[r2SCAN meta-GGA] NiBO3 [R-3]: V/N = 8.2 A^3/atom